With r²SCAN, we obtain for the lithium copper antimonide LiCuSb (R3̄m) an E_form of -0.33 eV atom⁻¹. With r²SCAN, averaged at 300 K, we obtain for PbSnI4 (P2/m) an average effective mass of holes of 1.02 mₑ. With r²SCAN, we obtain for the calcium cobalt boride CaCo₂B₂ (I4/mmm) a width of the hyperbolic energy window of 0.00 eV, a CIELAB chroma C*ab of 15, a L* colour parameter of 69, a CIELAB a* of 1, a b* color value (+ yellow, − blue) of 15 and a minimum ħω_p over polarizations of 1.70 eV. With PBEsol, we obtain for Na3Tl2 (R-3m) an electron-phonon resistivity at 300 K of 37.5 μΩ-cm. Calculations on Zn5Sb2Br4 (P31m) with r²SCAN+rVV10 yield an average volume per atom of 30.4 Å^3/atom. Calculations on the lanthanum gallium tin oxide La₃Ga₅SnO₁₄ (P321) with r²SCAN yield a magnetic moment of 0.00 μ_B/atom. With PBEsol, at 300 K with vibrations, we obtain for ordered Ba₀.₅Ca₀.₅ (Pm3̄m) a vibrationally corrected PBEsol equilibrium volume at 300 K of 50.46 Å^3/atom. Calculations on the lead bismuth oxide Pb₄Bi₂O₇ (Fmm2) with HSE06 yield a calculated Eg^dir of 2.90 eV. With r²SCAN+rVV10, we obtain for NaLiTiS3 (Cm) an E_form of -1.50 eV atom⁻¹. With r²SCAN+rVV10, we obtain for K4CuCl3 (Pm-3m) an E_form of -1.51 eV atom⁻¹. Calculations on TlIF₄ (C2/m) with HSE06 yield a calculated Eg of 3.96 eV. With r²SCAN+rVV10, we obtain for Cs3BiO3 (P213) an average volume per atom of 27.1 Å^3/atom.